DFT results

[PBE0] ZnSnN2 in R3m, No. 160, neutral Zn-site vacancy, 28 atoms/cell (remark: doubtful: the moment doesn't fit the electron count, so bands are partly filled on this k-mesh): computed occupied-unoccupied gap = 0.000 eV, net magnetic moment of the simulation cell (spin only) = 1.75 μ_B, maximum site-projected spin moment = 0.427 μ_B
[HSE06 hybrid DFT] YAl5N6 in P3m1, No. 156, Al-site Pb (site 2 of 5), site fraction 1/15: computed occupied-unoccupied gap = 1.041 eV, net magnetic moment of the simulation cell (spin only) = 1 μ_B, maximum site-projected spin moment = 0.195 μ_B